| Compound | Theory | Adatom–Ag bond length (shortest) at the most stable site [Å] | Δz from the clean surface's topmost atom, at the most stable binding site [Å] | Bader charge at the most stable site [e] | Magnitude of the adatom's Hirshfeld magnetic moment (spin only) at the lowest-energy site [μ_B] |
|---|---|---|---|---|---|
| single Al atom adsorbed on Ag(110) | r2SCAN+rVV10 | 2.60 | 1.09 | 0.85 | 0.00 |